| crystal | case | method | remark | result |
|---|---|---|---|---|
| gas-phase ion-pair formation e⁻ + Si(OH)(OtBu)2 → Si(OtBu)2⁺ + OH⁻ + e⁻ | - | B2GP-PLYP-D3(BJ)//ωB97X-D3(BJ) | not checked against measurements | thermochemical threshold at 0 K 9.49 eV |
| H-adsorbed Si(111) (θ = 5.2 H/nm², clean starting surface: 2×2 with adatoms and rest atoms) | reaction 1/2 H2(g) → H(surface), 1.53 nm² surface cell | HSE06//r2SCAN+rVV10 | r2SCAN+rVV10 missed its lab check on metals; a rebuilt layer, which a real surface needn't reach | mean differential reaction energy over the range from zero to this coverage -0.99 eV; average reaction energy from 3.9 per nm² to this coverage -1.08 eV |